Computed values

When NbRu₂Ti (Fm3̄m, cubic) is calculated with r2SCAN-L, the ΔE_f is -0.5 eV per atom. When Cd₂Zn₂STe₃ (P3m1, trigonal) is calculated with PET-OMAD-S (machine-learned potential), the ΔE_f is -0.4 eV per atom.